Computed values

the surface species SiCl₂N(C(CH₃)(NCH₃))(CH₃) on Si-terminated CoSi₂(111) was studied in rev-vdW-DF2, where its longest Si-Cl bond length within the adsorbate equals 2.13 Å.

The etch step (*O)3Si(OH) + HF(g) + H2O(g) → (*O)2SiF(OH) + *OH + H2O(g) (HF breaking the Si-O back bond, with H2O as the proton's relay) on hydroxylated α-cristobalite SiO₂(101) with 4.9 single silanols per nm² (A = 1.63 nm² per surface cell) was studied in r2SCAN+rVV10, where its length of the new Si-F bond in the product equals 1.59 Å and its length of the new O-H bond in the product equals 0.96 Å.

gaseous Ti(NHMe)4 (name: tetrakis(methylamido)titanium) was studied in binary-encounter-Bethe (BEB) theory on Hartree-Fock orbitals with an ωB97M-V threshold (remark: not checked against measurements; Hartree-Fock's electronic state may differ from DFT's), where its total electron-impact ionization cross section at 10 eV equals 0.792 Å², its total electron-impact ionization cross section at 12 eV equals 1.97 Å², its total electron-impact ionization cross section at 15 eV equals 4.10 Å², its total electron-impact ionization cross section at 20 eV equals 9.28 Å², its total electron-impact ionization cross section at 30 eV equals 16.9 Å² and its total electron-impact ionization cross section at 50 eV equals 23.4 Å².

Within CCSD(T)//ωB97X-D3(BJ), gaseous (CH2SiH2)2 (name: 1,3-disilacyclobutane) is found to have a vertical ionization energy of 9.92 eV and an adiabatic ionization energy of 9.22 eV.